Q: What does HSE06 give for a P substitutional on O (site 4 of 4) in O8Ta2Zn3 in C2/c (on 1 of 16 sublattice sites)?
A: The ΔE_sub is 5.54 eV.

Task: estimate the r2SCAN result for an As substitutional on Se (4-fold site) in HgSe3Sn2 in C2/c (on 1 of 12 sublattice sites) (remark: doubtful: it includes the strain energy of another functional's geometry).
Answer: ΔE_sub 1.09 eV

Task: estimate the r2SCAN result for a Ta substitutional on Hf in L21 HfNi2Sn (on 1 of 8 sublattice sites) (remark: doubtful).
Answer: ΔE_sub 1.09 eV

Q: What does optB88-vdW give for Ir at a substitutional site (site 2 of 2) in 4H-germanium (on 1 of 32 sublattice sites) (remark: doubtful: it includes the strain energy of another functional's geometry)?
A: The ΔE_sub is 0.95 eV.